Computed values

[r2SCAN] (101) tetragonal ZnIn₂SnP₄ surface (space group I-42m, tetragonal), terminated by a half-occupied layer of Zn over P, from the bulk band edges: ionization potential = 5.3 eV
[r2SCAN] GdBi2O4Cl (space group P4/mmm), (001) surface, ending in half a plane of Cl over Bi: surface energy γ = 0.4 J m⁻²
[r²SCAN+rVV10] SiAsTe3 (space group R-3), (10-14) surface, ending in Te over AsTe and Si, from the bulk band edges: ionization potential = 5.0 eV
[r2SCAN] MoSi2-type Au2Al (space group I4/mmm), (101) surface, ending in half a plane of Al over Au: displacement of surface aluminum atoms away from the middle of the slab = -0.42 Å